DFT results

[PBE0-D3(BJ)//ωB97X-D3(BJ)] dissociative attachment process e + CrS2 → S⁻ + CrS in the gas phase (remark: not checked against measurements): minimum energy thermochemically required for the reaction at 0 K = 1.14 eV